Compound & Symmetry & Theory & Shortest Br-Zr interatomic distance [Å] & Shortest Zr-Zr interatomic distance [Å] \\
\hline
ZrBr & R-3m & rev-vdW-DF2 & 2.775 & 3.089 \\